Simulation summary

| compound | space group | system | theory | m$_e$* [m₀] |
|---|---|---|---|---|
| C2HCl5 | Pnma | +2.4% uniaxial strain along [001], other dimensions held | rVV10 | 1.91 |